Computed values

FeCoO$_{3}$ (R-3, No. 148) / r2SCAN+rVV10 / volume 9.2 Å3/atom
double perovskite ReFeCa$_{2}$O$_{6}$ / r²SCAN / volume 11.4 Å3/atom
HfTiAl (P63/mmc) / r²SCAN / highest magnetic moment on any atom 0.74 μB / spontaneous magnetization 0.00 T / absolute value of the spin polarization at E$_{F}$ 0.0 % / ferromagnetic stabilization energy relative to the lowest competing magnetic order -22 meV per magnetic atom
NaMnCl3 (I-4) / r2SCAN+U / net magnetic moment μ 0.00 Bohr magnetons per atom